Computed values

[r2SCAN+rVV10] NiBO3 (space group R-3): maximum atomic magnetic moment μ_max = 1.52 Bohr magnetons, μ0M = 0.29 T, min(E_non-FM) − EFM = 10 meV per magnetic atom
[PBE] MnRu2Te (space group Fm-3m, no. 225): maximum atomic magnetic moment μ_max = 3.68 Bohr magnetons, μ0M = 0.91 T, spin polarization ratio at the Fermi energy (absolute value) = 83 %, min(E_non-FM) − EFM = 92 meV per magnetic atom
[HSE06] Ba2PtO2 (space group I4/m): maximum atomic magnetic moment μ_max = 0.77 Bohr magnetons, μ0M = 0.00 T
[r²SCAN] MnIrPt (space group P4mm): maximum atomic magnetic moment μ_max = 3.96 Bohr magnetons, μ0M = 0.00 T, spin polarization ratio at the Fermi energy (absolute value) = 0.0 %, min(E_non-FM) − EFM = -265 meV per magnetic atom